First-principles data

DFT-r2SCAN run on monoclinic Nb₆C₅, treated as non-magnetic finished: ΔH_f = -0.7 eV per atom